Simulation summary

ordered Hf0.5Zr0.5SeTe (C2/m) was studied in r2SCAN+D3(BJ), where its average volume per atom equals 27.9 Å³/atom.
Within MACE-MPA-0 (machine-learned potential), MgPrPtIn3 (Pmma) is found to have an enthalpy of formation of -0.58 eV atom⁻¹.